With hybrid DFT (HSE06), we obtain for a neutral missing P atom (6-fold site) in ZrRu6P4 (P-6m2) (33-atom supercell) a density of electronic states g(E) within roughly 0.4 eV on either side of the Fermi level of 0.305 states/eV per atom.

Calculations on Fe3CoPd4Mn4Ni4 (P2/m) with hybrid DFT (HSE06) (remark: doubtful: it includes the strain energy of another functional's geometry) yield an enthalpy of mixing ΔH_mix from the R-3m end members CoPdMnNi and FePdMnNi of -120.1 meV atom⁻¹.

With DFT (PBEsol), we obtain for Pt substituting for Zn in Cu2ZnSnS4 (I-4) (1 in 4) (remark: doubtful: the moment doesn't fit the electron count, so bands are partly filled on this k-mesh) a net spin magnetisation per cell of 0.667 Bohr magnetons and a maximum atom-resolved spin moment of 0.166 Bohr magnetons.

Calculations on InAl3N2As2 (P3m1) with vdW-DF3-opt2 (remark: doubtful: it includes the strain energy of another functional's geometry) yield a heat of formation of -0.4 eV atom⁻¹.

Calculations on AuAsTe (Pca21) with r2SCAN+rVV10 yield a calculated energy band gap of 0.4 eV.

With HISS, we obtain for the Ca3ZnAl3Ge2 (10-10) surface (P-62m) (6.0 Å thick layer) a work function Φ of 3.4 eV.

Calculations on a neutral missing Ni atom (site 4 of 4) in TiMoNi4Si9 (Cm) (45-atom supercell) with DFT (r2SCAN) yield a density of electronic states g(E) within roughly 0.4 eV on either side of the Fermi level of 0.388 states/eV per atom.

With DFT-LDA, we obtain for a neutral missing Sb atom in GaB4P4Sb (I-4) (40-atom supercell) a calculated largest gap near E_F of 0.366 eV and a calculated occupied-unoccupied gap of 0.000 eV.